At the LAK on r2SCAN geometries level, an In atom (with a share of the trapped electrons; neighbours O at 2.15, 2.20, 2.35 and 2.37 Å; nearest metal Zn at 2.88 Å; 1.84 Å from the defect) at an O vacancy (charge 0; the missing O was bonded to 2 In and 1 Zn; nearest metals Zn at 1.7 Å, In at 1.8 Å, In at 2.2 Å, Zn at 2.7 Å and Zn at 3.1 Å) in amorphous InGaZnO4 (remark: such values missed their lab check, which had only other elements; a learned potential made the glass) shows a C_Q(¹¹⁵In) of 289 MHz and a ηQ of 0.70.